formula, space group, system, method, remark, result
Cu2Ga2S3Se, C2, -, DFT-PBEsol, -, mean distance to the nearest neighbour 2.298 Å; lattice constant a 11.96 Å; lattice constant b 5.370 Å; lattice constant c 5.385 Å; β of the conventional cell 116.6 °
In3Al2As2Sb3, Imm2, applied [010]–[100] shear of +4.5%, DFT-PBE, -, mean distance to the nearest neighbour 2.686 Å; shortest distance from As to its first shell of neighbours 2.568 Å; longest distance from As to its first shell of neighbours 2.710 Å
PbAlS2F, P4/mmm, applied [001]–[100] shear of +2.25%, DFT-PBEsol, -, mean distance to the nearest neighbour 2.309 Å; shortest distance from Al to its first shell of neighbours 1.876 Å; longest distance from Al to its first shell of neighbours 1.876 Å
YAlPAs, R3m, at the lattice parameters of InAlPAs, DFT (LDA), -, mean distance to the nearest neighbour 2.431 Å; mean distance from the Y site to its 4 nearest neighbours 2.613 Å
ScSbSe3, -, sheet, DFT-PBE, -, mean distance to the nearest neighbour 2.739 Å; height between the outermost atoms 6.561 Å; lattice constant a 3.978 Å; mean distance from the Sc site to its 6 nearest neighbours 2.756 Å
Pb4Sn3Te7, C2/m, "uniaxially strained by +3% along [100], zero transverse strain", DFT-PBE, -, mean distance to the nearest neighbour 3.245 Å; shortest distance from Te to its first shell of neighbours 3.218 Å; longest distance from Te to its first shell of neighbours 3.391 Å
CoCrCl6, -, "sheet, uniaxial strain of +4% parallel to the shortest primitive vector", DFT-PBEsol, -, mean distance to the nearest neighbour 2.246 Å; height between the outermost atoms 2.577 Å; shortest distance from Cl to its first shell of neighbours 2.230 Å; longest distance from Cl to its first shell of neighbours 2.337 Å; transverse strain in the plane -0.976 %
TiNb3Al2C2, P3m1, "+2.4% biaxial strain in (0001), no Poisson relaxation", DFT-PBEsol, -, mean distance to the nearest neighbour 2.351 Å; shortest distance from Nb to its first shell of neighbours 2.179 Å; longest distance from Nb to its first shell of neighbours 2.200 Å
GeSe, -, sheet, DFT (LDA), -, mean distance to the nearest neighbour 2.535 Å; height between the outermost atoms 2.880 Å; lattice constant a 3.718 Å; lattice constant b 10.09 Å; mean distance from the Se site to its 3 nearest neighbours 2.552 Å
GeSb2S4, -, "sheet, +1.2% in-plane uniaxial strain perpendicular to the shortest lattice vector", rev-vdW-DF2, -, mean distance to the nearest neighbour 2.655 Å; height between the outermost atoms 10.02 Å; shortest distance from S to its first shell of neighbours 2.507 Å; longest distance from S to its first shell of neighbours 2.892 Å; transverse strain in the plane -0.354 %
BaSrTi2O6, Amm2, applied [010]–[001] shear of +2.4%, DFT-PBE, -, mean distance to the nearest neighbour 2.060 Å; shortest distance from Sr to its first shell of neighbours 2.664 Å; longest distance from Sr to its first shell of neighbours 3.065 Å
B1 LiH, -, applied [110]–[001] shear of +3.6%, DFT-PBEsol, -, mean distance to the nearest neighbour 1.987 Å; shortest distance from H to its first shell of neighbours 1.987 Å; longest distance from H to its first shell of neighbours 1.987 Å
MoNbTe4, -, sheet, DFT-PBEsol, -, mean distance to the nearest neighbour 2.722 Å; height between the outermost atoms 3.817 Å; lattice constant a 3.523 Å; lattice constant b 6.086 Å; mean distance from the Nb site to its 8 nearest neighbours 2.919 Å
VNbC2, P-6m2, on the lattice of TaNbC2, DFT-PBE, -, mean distance to the nearest neighbour 2.213 Å; mean distance from the V site to its 6 nearest neighbours 2.211 Å
WMoO6, -, "sheet, -2% biaxial strain in its plane", DFT-PBE, -, mean distance to the nearest neighbour 1.799 Å; height between the outermost atoms 6.692 Å; shortest distance from Mo to its first shell of neighbours 1.677 Å; longest distance from Mo to its first shell of neighbours 1.677 Å
Fe2SbCl, -, sheet, DFT-PBEsol, -, mean distance to the nearest neighbour 2.463 Å; height between the outermost atoms 3.676 Å; lattice constant a 3.426 Å; mean distance from the Sb site to its 4 nearest neighbours 2.618 Å
Mg2Hg3Te5, Imm2, +2.25% shear strain between [100] and [010], DFT-PBEsol, -, mean distance to the nearest neighbour 2.798 Å; shortest distance from Te to its first shell of neighbours 2.786 Å; longest distance from Te to its first shell of neighbours 2.827 Å
InAlPSb, P3m1, "+2% biaxial strain in (10-10), no Poisson relaxation", DFT-PBE, -, mean distance to the nearest neighbour 2.614 Å; shortest distance from P to its first shell of neighbours 2.548 Å; longest distance from P to its first shell of neighbours 2.624 Å
HT-LiCoO2, -, "uniaxially strained by +1.5% along [0001], zero transverse strain", DFT-PBE, -, mean distance to the nearest neighbour 1.984 Å; shortest distance from Li to its first shell of neighbours 2.125 Å; longest distance from Li to its first shell of neighbours 2.125 Å
HfGeSi4N8, Pm, "+2.4% biaxial strain in (001), no Poisson relaxation", DFT-PBEsol, -, mean distance to the nearest neighbour 1.782 Å; shortest distance from Hf to its first shell of neighbours 1.965 Å; longest distance from Hf to its first shell of neighbours 2.039 Å
ReSSe, -, "sheet, at the lattice parameters of WSSe", DFT-PBEsol, -, mean distance to the nearest neighbour 2.431 Å; height between the outermost atoms 3.251 Å; mean distance from the Re site to its 6 nearest neighbours 2.468 Å
Au2AgBi, P-6m2, on the lattice of Au2AgSn, DFT-PBEsol, doubtful, mean distance to the nearest neighbour 2.720 Å
YSc2N3, P4/mmm, "+1.5% biaxial strain in the (100) plane, other dimensions held", DFT-PBEsol, -, mean distance to the nearest neighbour 2.267 Å; shortest distance from Sc to its first shell of neighbours 2.203 Å; longest distance from Sc to its first shell of neighbours 2.415 Å
InSbSe2Te, -, "sheet, on the lattice of BiSbSe2Te", DFT (LDA), -, mean distance to the nearest neighbour 2.792 Å; height between the outermost atoms 6.757 Å; mean distance from the In site to its 6 nearest neighbours 2.897 Å
Na6SiWO8, P2, "+1% biaxial strain in (100), no Poisson relaxation", DFT-PBEsol, -, mean distance to the nearest neighbour 1.959 Å; shortest distance from W to its first shell of neighbours 1.853 Å; longest distance from W to its first shell of neighbours 1.878 Å
RhCu2Al2, R3m, at the lattice parameters of NiCu2Al2, DFT-PBEsol, -, mean distance to the nearest neighbour 2.507 Å; mean distance from the Rh site to its 12 nearest neighbours 2.619 Å
CrTiMoN3, P3m1, at the lattice parameters of CrTiZrN3, DFT-PBE, -, mean distance to the nearest neighbour 2.133 Å; mean distance from the Mo site to its 6 nearest neighbours 2.214 Å
Li2GaAlGe2, R3m, applied [11-20]–[0001] shear of +1.8%, DFT-PBE, -, mean distance to the nearest neighbour 2.603 Å; shortest distance from Al to its first shell of neighbours 2.600 Å; longest distance from Al to its first shell of neighbours 2.620 Å
1T-RhTe2, P-3m1, "+2.4% biaxial strain in the (0001) plane, other dimensions held", DFT-PBEsol, -, mean distance to the nearest neighbour 2.657 Å; shortest distance from Rh to its first shell of neighbours 2.657 Å; longest distance from Rh to its first shell of neighbours 2.657 Å
ZrSnSe4, P2/m, on the lattice of ZrSnS4, PBE+D3(BJ), -, mean distance to the nearest neighbour 2.654 Å; mean distance from the Se site to its 3 nearest neighbours 2.673 Å
Nb2Ti3N5, I4/mmm, "uniaxially strained by +3% along [100], zero transverse strain", DFT-r2SCAN, -, mean distance to the nearest neighbour 2.136 Å; shortest distance from N to its first shell of neighbours 2.084 Å; longest distance from N to its first shell of neighbours 2.192 Å
SnGeSb4Te8, -, "sheet, ε = +2% along the shortest lattice translation, zero transverse strain", DFT-PBE, -, mean distance to the nearest neighbour 3.027 Å; height between the outermost atoms 10.92 Å; shortest distance from Sb to its first shell of neighbours 2.983 Å; longest distance from Sb to its first shell of neighbours 3.267 Å